Simulation summary

When a 5-atom Al cluster on β-Si3N4(10-10) with 4.5 NH2 and 4.5 NH per nm² (lowest form found, unreacted with the surface) is calculated with rev-vdW-DF2 (remark: the same calculation in r2SCAN+rVV10 missed its lab check), the excess energy per atom relative to the bulk metal is 1.13 eV, the cluster binding energy per atom with respect to atoms in vacuum (> 0 if bound) is 2.21 eV and the energy to split into supported clusters of 3 and 2 atoms is 1.66 eV.
We ran PBEsol on a 6-atom Nb cluster on monolayer MoTe2 (lowest form found, unreacted with the surface) (remark: the same calculation in r2SCAN+rVV10 missed its lab check) and found that its excess energy per atom relative to the bulk metal is 2.36 eV and its energy to split into supported clusters of 3 and 3 atoms is 4.50 eV.